Computed values

r2SCAN-D4//ωB97X-D3(BJ) run on gaseous MnOCl, name: chlorooxomanganese (remark: not checked against measurements) finished: IP_vert = 10.01 eV, EA (vertical) = 2.53 eV, adiabatic electron affinity (EA_a) = 2.71 eV, anion vertical detachment energy = 2.81 eV
DFT-r2SCAN run on amorphous 1:2:1 indium-gallium-zinc oxide, O atom (bonded to 2 In and 1 Ga; 3.03 Å from the defect) at interstitial H (charge +1; as a hydroxyl; nearest metals Ga at 2.5 Å, In at 2.7 Å, Zn at 2.7 Å, In at 2.9 Å and Ga at 2.9 Å) (remark: not checked against measurements; a learned potential made the glass; without the cell's charged background, about 0.2 eV higher per unit of positive charge; with the core hole its sign may differ) finished: initial-state chemical shift of the O 1s binding energy from its mean in the defect-free film = -0.05 eV, initial-state O 1s core-level binding energy shift relative to the same atom in the defect-free structure = 0.07 eV
DFT (LDA) run on wurtzite Al0.67Sc0.33N with Ga on 25% of the cation sites, stress-free, one quasi-random Al20Sc16Ga12N48 cell, single domain (remark: the same calculation in r2SCAN+rVV10 missed its lab check) finished: piezoelectric tensor component d33 = 22.9 pm/V, piezoelectric tensor component d31 = -8.5 pm/V, piezoelectric tensor component d15 = -3.1 pm/V, effective d33,f of a film clamped by its substrate, along c = 11.73 pm/V
r2SCAN+rVV10 run on monoclinic P21/c HfO₂ with 18.8% cation-site Sc doping and 4.69% of O sites vacant for charge compensation, fully relaxed Hf₂₆Sc₆O₆₁ supercell, one special quasi-random structure finished: angle between the a and c axes of the monoclinic cell (β) = 99.5 deg, cell volume normalized per cation site = 34.20 Å^3
optB88-vdW//rev-vdW-DF2 run on reaction cyclo[C(CH(CH3)2)CHCHC(CH3)(O)CHCH]* → cymene* + O* on Ru(10-11), cymene: p-cymene (remark: the same calculation in rev-vdW-DF2 missed its lab check) finished: forward activation barrier from the adsorbed reactant = 0.41 eV
transition-state theory on optB88-vdW//r2SCAN+rVV10 run on amorphous Al2O3 with 7.2 OH per nm², tricarbonyl(trimethylenemethane)ruthenium adsorbed on a full inhibitor layer of bis(dimethylamino)dimethylsilane (bound by SiMe2(NMe2)2 + H* → SiC4H12N* + C2H7N; 1.8 per nm²), less one molecule per cell,, 1.11 nm² cell, gas at 10 Pa (remark: not checked against measurements; one patch of a glass that a learned potential made; the slab has a lower form; with estimated vibrations) finished: log10 θeq of the intact molecule at 250 °C, neglecting reactions = -5.2
HSE06 on r2SCAN geometries run on amorphous 4:2:3 indium-gallium-zinc oxide, O atom (bonded to 2 In and 1 Ga; 2.71 Å from the defect) at an O vacancy (charge +2; the missing O was bonded to 2 In, 1 Ga and 1 Zn; nearest metals Zn at 2.0 Å, In at 2.2 Å, Ga at 2.3 Å, In at 2.6 Å and Zn at 3.1 Å) (remark: such values missed their lab check; a learned potential made the glass) finished: C_Q (e²qQ/h) of ¹⁷O = 5.00 MHz
optB88-vdW//r2SCAN+rVV10 run on bare C54-TiSi2(001), reaction HfCp2Me2 → C12H15Hf* + H* (by C-H scission; HfCp2Me2 = bis(cyclopentadienyl)dimethylhafnium), 1.57 nm² cell (remark: r2SCAN+rVV10 missed its lab check on barriers; the slab has a lower form) finished: transition-state energy referenced to the reactants at infinite separation = -0.77 eV, largest Ea from a path minimum = 0.86 eV
DFT-r2SCAN run on amorphous InGaZnO4 of low density (5.24 g/cm³), O atom (bonded to 2 In, 1 Ga and 1 Zn; 2.53 Å from the defect) at an O vacancy holding two H (charge 0; as two H on metals; the missing O was bonded to 2 In and 2 Zn; nearest metals Zn at 2.1 Å, In at 2.2 Å, Zn at 2.6 Å, In at 3.2 Å and Ga at 3.4 Å) (remark: not checked against measurements; a learned potential made the glass; includes a lasting rearrangement of the glass; with the core hole its sign may differ) finished: initial-state chemical shift of the O 1s binding energy from its mean in the defect-free film = 0.48 eV, initial-state O 1s core-level binding energy shift relative to the same atom in the defect-free structure = -0.02 eV
rev-vdW-DF2 run on SiH₃Cl on tetragonal WSi₂(112) with Si termination (remark: this method missed its lab check) finished: adsorption energy E_ads (negative = bound) = -0.34 eV, formation energy relative to SiH₄(g), HCl(g) and H₂(g) = -1.09 eV
r2SCAN+rVV10 run on (benzene)(1,3-cyclohexadiene)ruthenium adsorbed on Si(100)-(2×1), with one Cl on each dimer atom, non-dissociative adsorption, θ = 0.85 nm⁻² (remark: the gap nearly closes, so it's sensitive to the cell and method) finished: adsorbate charge state from Bader charge analysis (net charge, electron gain negative) = 0.06 e, VL shift upon adsorption = -0.25 eV
HSE06 on r2SCAN+rVV10 geometries run on substrate-free ZrO₂ film 6 cation layers thick, cut parallel to the (001) plane of the monoclinic P21/c crystal, 2×1 surface cell, no adsorbates (remark: this method missed its lab check; the k-mesh can miss a band edge) finished: depth of the bulk valence band maximum below the average of the two surface vacuum levels = 9.07 eV